First-principles data

amorphous SiO2 with 2.1 OSiMe3 and 2.1 OH per nm², band of the antisymmetric Si-C stretch of CH3 bonded to Si (mixed with the rock of CH3 bonded to Si; 5 modes per cell), 1.5 nm² cell
functional: r2SCAN+rVV10
remark: such values missed their lab check in r2SCAN+rVV10; one small patch, and a learned potential made the glass; less sure, as it couples to atoms that were held
harmonic wavenumber of the band's lowest mode: 689 cm-1
harmonic wavenumber of the band's highest mode: 699 cm-1